Computed values

Formula, Symmetry, Case, Method, E_vac − E_CBM [eV]
KO3Br, R3m, "(11-20) surface, 11.8 Å film", DFT (PBEsol), 2.51